Calculated properties

PBEsol run on HfTiO4 (C2/m), (100) surface, 5.0 Å film finished: VBM depth below vacuum = 5.99 eV
r2SCAN run on cubic K4ICl3 (Pm-3m), neutral vacancy on the potassium sublattice (next to 4 Cl and 2 I), 32-atom cell finished: total spin magnetic moment of the cell = 0.999 μ_B, max. atomic spin moment m_s = 0.295 μ_B